DFT results

Calculations on Bi1 Mg14 Mn1 (Amm2) with r²SCAN yield a density of states at the Fermi level with spin-orbit coupling of 0.37 per eV per atom.
With r²SCAN, we obtain for Hf3 In1 Ru4 (R$\bar{3}$m) an incompressibility of 205 GPa.
Calculations on Ba1 Ca2 Cl8 Mn1 (P2/m) with r²SCAN+U+rVV10 yield a N$_{V}$ (300 K) of 1.2e+20 cm⁻³, an energy offset ΔE to the next same-spin valence band of 0.16 eV and an energy spacing ΔE between the α- and β-spin valence-band tops of 0.60 eV.
With r²SCAN, we obtain for Al1 Ca1 Mg1 (Amm2) an electronic density of states at the Fermi level N(E$_{F}$) of 0.49 per eV per atom.
Calculations on B1 Co1 Ni1 (Fmmm) with r²SCAN yield an enthalpy of formation of -0.22 eV atom⁻¹.
With r²SCAN, we obtain for In1 Pt4 Sc3 (R$\bar{3}$m) an enthalpy of formation of -1.18 eV atom⁻¹.
With r²SCAN, we obtain for N1 Rh1 Sr1 (P4$_{2}$/mmc) an enthalpy of formation of -0.66 eV atom⁻¹.
Calculations on Ba6 Ga1 Zn2 (Fmmm) with r²SCAN+rVV10 yield an average Bader volume per Ba atom of 41.2 Å3, an average Bader volume per Zn atom of 44.1 Å3 and an average Bader volume per Ga atom of 47.1 Å3.